[r²SCAN] Zr3NbN4 [Cmmm], [001], [010] shear strain component = +2.25%: density of states within about 0.2 eV of the Fermi level = 0.367 states/eV per atom
[rigid-ion Morse (force field)] Ni4SiGeO8 [F-43m], (001)-plane biaxial strain: -3%: volume = 9.5 Å³/atom
[PBE+U] KNiSi2O6 [C2/c]: volume = 12.0 Å³/atom
[MACE-MPA-0 (machine-learned potential)] Cs5AuSb2 [R-3m]: bulk modulus = 15 GPa
[mBJ] Pb5SSe4 [Immm], uniaxial [001] strain of +2.4%: theoretical band gap = 0.87 eV
[r²SCAN+rVV10] SnMoTe4 [P3m1]: lattice constant a = 3.858 Å, lattice constant c = 13.66 Å, density = 6.839 g/cm³, mean distance to the nearest neighbour = 2.841 Å
[r²SCAN0] CdZnGeO4 [Imma], (010)-plane biaxial strain: +1%: theoretical band gap = 3.58 eV
[PBE+D3(BJ)] BiVSe4 [P-6m2]: volume = 23.0 Å³/atom
[PET-OMat-S (machine-learned potential)] CuHfTiSb3 [Pmm2]: volume = 20.9 Å³/atom
[rigid-ion Morse (force field)] GeSi2O6 [C2], +1.5% biaxial strain in the (100) plane: energy relative to the unstrained cell = 1.192 meV/atom, mean in-plane stress, positive in tension = 0.939 GPa
[PET-OMat-S (machine-learned potential)] Mg2Cd2Se3Te [Cm]: volume = 30.0 Å³/atom
[MACE-MPA-0 (machine-learned potential)] SnCN2 [R-3m] (remark: without LO-TO splitting): top optical phonon = 1962 cm-1
[PET-OMat-S (machine-learned potential)] HfZr2N3 [P-3m1]: volume = 12.0 Å³/atom
[LDA] CoPdNi2 [R3m]: net moment = 0.79 μB/atom
[PBEsol] TlKPb2I6 [P4/mmm]: theoretical smallest direct gap = 1.302 eV
[EAM (force field)] Cu3Al [P4/mmm], uniaxial [001] strain of -4.5%: energy relative to the unstrained cell = 5.663 meV/atom, uniaxial stress, positive in tension = -3.292 GPa